Calculated properties

wurtzite GaN [P63mc], interstitial Zn, charge +2 by HSE → distance from Zn to each of its 4th through 6th closest N neighbors 2.54 Å, radial spring constant between zinc and the 4th to 6th closest nitrogen atoms -0.5 eV/Å²
one In atom on suspended single-layer 1H-MoS2 with one O substituting for S on the upper side by RPBE on r2SCAN+rVV10 geometries (remark: the same calculation in r2SCAN+rVV10 missed its lab check) → E_b at the lowest-energy site, relative to the free atom (positive = bound) 0.93 eV, penetration transition-state energy vs. free atom 6.36 eV, energy relative to an adatom on the pristine sheet at its deepest site -0.26 eV, transition-state energy for passing through the sheet, relative to an adatom on the pristine sheet 7.03 eV
clean Cu(100) surface, etch step CHF3(g) → CHF2 (on 1 Cu) + F (on 3 Cu) (CHF3 breaking its C-F bond), A = 1.01 nm² per surface cell by rev-vdW-DF2//r2SCAN+rVV10 (remark: not checked against measurements) → intrinsic activation energy (relative to the adsorbed reactant) 1.55 eV, transition-state energy vs. reactants at infinite separation 1.42 eV, barrier height for the reverse reaction 1.26 eV, overall activation energy, taken as the largest climb from any state to a later one 1.55 eV
pristine (-111) facet of m-HfO2, recoil ejection of O from the surface, single trajectory, topmost O bonded to 2 Hf atoms of the slab and given 10.97 eV of kinetic energy along the outward normal, 1.31 nm² supercell, T = 0 K by r2SCAN molecular dynamics → backward pull on the O atom 4.82 fs into the trajectory 5.60 eV/Å, backward pull on the O atom 10.41 fs into the trajectory 5.69 eV/Å, backward pull on the O atom 16.16 fs into the trajectory 3.49 eV/Å, backward pull on the O atom 24.59 fs into the trajectory 1.46 eV/Å, backward pull on the O atom 34.21 fs into the trajectory 1.05 eV/Å, backward pull on the O atom 44.91 fs into the trajectory 0.73 eV/Å
gas-phase dissociative ionization e⁻ + InMe2(NH2) → InMe(NH2)⁺ + CH3 + 2 e⁻ by r2SCAN-D4//ωB97X-D3(BJ) (remark: not checked against measurements) → minimum energy thermochemically required for the reaction at 0 K 8.75 eV
2×1 reconstruction of the clean Si(001) surface, reaction SbH3(g) → SbH2* + H* (dissociative adsorption) at neighbouring atoms of two dimers in one row (bare Si and bare Si), lateral cell area of 2.36 nm² by transition-state theory on HSE06-D3(BJ)//r2SCAN+rVV10 (remark: r2SCAN+rVV10 missed its lab check on barriers; a state with two lone dangling bonds may have a lower, spin-polarized form) → log10 k_ads→TS (k in s⁻¹) at 400 °C 11.9, log10 k_ads→TS (k in s⁻¹) at 600 °C 12.0, log10 k_ads→TS (k in s⁻¹) at 800 °C 12.1, log10 k_ads→TS (k in s⁻¹) at 1000 °C 12.1
β-Si3N4 [P63/m], Ge on Si's site next to O on N's site, charge 0, spin 1/2, on the N site with 3 Si at a mean 1.73 Å, about Cs symmetry, nucleus: O with 2 Si at 1.64 Å, part of the defect, 3.21 Å from the atom with the most spin by r2SCAN on HSE06 geometries (remark: this charge is never the stable one) → oxygen-17 quadrupole coupling constant (QCC) -5.50 MHz, Voronoi spin population of the atom 0.000 electrons
clean (100) surface of TiN, reaction RuCp2 → C10H9Ru* + H* (by C-H scission, with the H going to the surface's N; RuCp2 = bis(cyclopentadienyl)ruthenium) at a full inhibitor layer of 3-hexyne (bound by hexyne → C6H9* + ½ H2; 2.8 per nm²), slab cell with a surface area of 1.78 nm² by rev-vdW-DF2//r2SCAN+rVV10 (remark: not checked against measurements; a spectator ligand has slipped on or left its metal) → reaction energy with the products still adsorbed, referenced to the separated reactants 2.54 eV